Crystal	Symmetry	System	Method	Mean nearest-neighbor separation [Å]	Shortest Ag nearest-neighbour distance [Å]	Longest Ag–neighbour distance in the first coordination sphere [Å]
La2Ag4TlCd	P4/mmm	[001]–[110] shear strain: +3.6%	r2SCAN meta-GGA	3.053	3.016	3.756